First-principles data

We ran N12 on rocksalt PbSe ([111] axis strained uniaxially by -3.6%) and found that its strain energy E_s is 5.553 meV atom⁻¹ and its uniaxial stress (+ tensile, − compressive) is -1.599 GPa.

When InAlSb2 (R3m) is calculated with r2SCAN, the theoretical min. direct gap is 0.780 eV.

When Co2VSi3 (P-4m2) is calculated with PET-OMat-S (machine-learned potential), the lowest optical phonon frequency at Γ (imaginary shown as negative) is 189.2 cm^-1.

We ran BEEF-vdW on L12 TiIr3 (Pm-3m) and found that its ΔE_f is -0.71 eV per atom.